First-principles data

MgCu2ZnO4 [P3m1]; PBEsol; volume: 11.5 Å³ per atom